Computed values

CuAu-I ordered InGaAs₂, Si-Zn pair (SiGa–ZnGa), In and Ga in alternate (001) planes (the real alloy is mostly random), charge 0, Cs symmetry; RPBE at r2SCAN's lattice; mean Si–As distance over 4 neighbors of the defect Si atom in a 64-site cell with one k-point 2.403 Å